DFT results

formula	space group	system	method	result
RuCoNiSi6	I4mm	at 6 GPa	rVV10	density of states within about 0.2 eV of the Fermi level 0.361 states/eV per atom
Janus SnSSe	-	uniaxial strain ε = +2.4% along [11-20]	PBE+D3(BJ)	mean transverse strain -0.774 %
CrTaO4 (chromium tantalate)	Cmmm, no. 65	-	DFT-PBEsol	largest spin moment on one atom 2.381 μB
AgCrWS4	P2/m, no. 10	-	MACE-MPA-0 (machine-learned potential)	shear modulus (Hill average) 13.56 GPa; Young's modulus (Hill average) 36.96 GPa